First-principles data

* Ag2SiS3 (Cmc2_1): PBEsol ΔHf -0.38 eV per atom